r2SCAN run on zirconium molybdate (C2/c) finished: energy of formation = -2.54 eV/atom
r2SCAN run on CoNi2Be3 (P6_3/mmc) finished: largest atomic moment = 1.33 μB, magnetisation = 0.00 T, size of the spin polarisation at Fermi level = 0.00 %, lead of parallel spins over the best other order = -49.6 meV per magnetic atom
r²SCAN+rVV10 run on PdZrF8 (P-1) finished: net moment = 0.00 μB/atom
r2SCAN run on Ca5GeP2 (P2_1/c) finished: computed least direct gap = 0.52 eV
HSE06 with spin-orbit coupling run on SrPb3OSe3 (P4/mmm) finished: band gap by HSE06 with spin-orbit coupling = 0.00 eV, inversion energy by HSE06 (negative if inverted) = -0.31 eV
r²SCAN+rVV10 run on Y3RuSb6 (R-3m) finished: volume = 27.5 Å³/atom
r2SCAN run on La8Zr5Tc3O28 (R-3m) finished: volume = 14.0 Å³/atom
derived from DFT (r²SCAN) run on Cs4Ag2VPS8 (P-1) finished: band gap of the r2SCAN run from which G0W0 starts = 1.71 eV